{"compound": "•Si≡Si_2Ge defect in the near-interface region of nitrided SiO₂ on Si-lattice-matched strained Si₀.₇₅Ge₀.₂₅(110)", "system": "at a depth of 1.0 Å in the Si₀.₇₅Ge₀.₂₅ from interface 2", "method": "r²SCAN", "remark": "one site in one model; one charge is only metastable; the same calculation in HSE06 failed its lab check on Si and SiC", "+1/0 CTL relative to the Si₀.₇₅Ge₀.₂₅ VBM [eV]": -0.29}
{"compound": "a Si vacancy near the interface of HfO2/SiO2 on Si0.75Ge0.25(001) strained to Si", "system": "7.3 Å into the Si0.75Ge0.25 from interface 1, the upper (001) face of Si0.75Ge0.25 against SiO2, at a site bonded to 2 Ge + 2 Si", "method": "HSE06", "remark": "one site in one model; a metastable level; not converged with the cell's size; this method missed its lab check", "0/-1 CTL relative to the Si₀.₇₅Ge₀.₂₅ VBM [eV]": 0.36, "trap depth below the Si₀.₇₅Ge₀.₂₅ conduction band edge, 0/-1 transition [eV]": 0.56, "thermodynamic charge-state transition energy (0/-1) measured from the valence band top of amorphous SiO₂ [eV]": 4.60, "trap level (0/-1) below EC of a-SiO₂ [eV]": 2.87, "thermodynamic charge-state transition energy (0/-1) measured from the valence band top of amorphous HfO₂ [eV]": 3.84, "trap level (0/-1) below EC of a-HfO₂ [eV]": 1.71}